compound; space group; method; remark; elongation of the equilibrium crystal habit; flatness of the equilibrium crystal habit; Wulff area ratio A_{hkl}/A_total for the dominant form [%]; mean surface energy of the equilibrium morphology [J m⁻²]; nanoparticle formation energy (size 5 nm) [eV/atom]; Wulff shape sphericity Ψ
Ba2GeN; Pnma; r²SCAN+rVV10; with most of the surface rearranged; 1.02; 1.123; 27; 0.60; -0.606; 0.95